Simulation summary

- CaPdCu4 (F-43m): DFT-r2SCAN electrons per atom (filled shells, Pd 4d) 9.6, band centre from the Fermi level (filled shells, Pd 4d) -2.51 eV, electrons per atom (filled shells, Cu 3d) 9.8, band centre from the Fermi level (filled shells, Cu 3d) -3.02 eV
- La2PtZn (Amm2, no. 38): DFT-r2SCAN field gradient Vzz (Zn) 4.14 ×10²¹ V/m², field gradient's asymmetry (Zn) 0.19, quadrupole coupling size (Zn) 12.2 MHz, highest NQR line (Zn) 3.64 MHz
- Y6Ru5Ga (Immm, no. 71): DFT-r2SCAN elastic constant (C44) 46.9 GPa, elastic constant (C55) 59.2 GPa, elastic constant (C66) 47.2 GPa
- Mg2NiZn (Imm2, no. 44): DFT-r2SCAN unscreened plasma energy of free electrons 5.71 eV, least unscreened plasma energy over polarisations 5.38 eV, lowest plasmon 12.46 eV, sunlight absorbed by an opaque piece 36 %, daylight through a 10 nm film 14 %, width of hyperbolic range 0.00 eV
- Cs2Ac2USe6 (C2/m, no. 12): r2SCAN+rVV10 site moments (U) 1.99 μB
- CdZn2Se3 (Cc): r2SCAN+rVV10 shifted to the HSE06 gap theoretical onset above band gap 0.03 eV, onset of direct absorption at 10 per μm 3.39 eV, direct absorption at 589 nm 0.99 per μm, efficiency of an ideal solar cell 0.5 μm thick by direct absorption 19.9 %
- La2PtCuAu (P2_1/m, no. 11): DFT-r2SCAN theoretical band gap 0.0 eV
- Ra2NiCoS4 (P4mm, no. 99): DFT-r2SCAN states at the Fermi level per eV per atom of its element (Ra 6d) 0.042, states at the Fermi level per eV per atom of its element (Ni 3d) 0.58, states at the Fermi level per eV per atom of its element (Co 3d) 0.29, states at the Fermi level per eV per atom of its element (S 3p) 0.079